Computed values

K2CaH2Cl2 (space group P4/mmm, tetragonal) was studied in SevenNet-l3i5+D3(BJ) (machine-learned potential), where its formation energy equals -1.4 eV per atom.